{"compound": "Ca2NiPtO6", "space_group": "P-3m1", "method": "DFT (PBEsol)", "remark": "doubtful", "static dielectric constant ε0": 23.2}